Computed values

4H-SiC, C-site In (In_C), 4H, C(h) site, charge state +2, 3 unpaired electrons, free-carrier scattering neglected, defect concentration 1×10²⁰ cm⁻³, directionally averaged | HSE06 (partly with r²SCAN force constants) + T-matrix and Boltzmann transport (remark: the same calculation in r2SCAN missed its lab check on dopants that give free carriers; the defect's scattering is probably a little low; leaves out scattering by the defect's spin or reorientation; from a small supercell, whose images affect the defect strongly) | κ_lat at 300 K with the defect modeled as a pure force-constant perturbation 220 W/mK